Calculations on MoLi2K2O4 (#12) with N12 yield a calculated bandgap energy of 0.00 eV.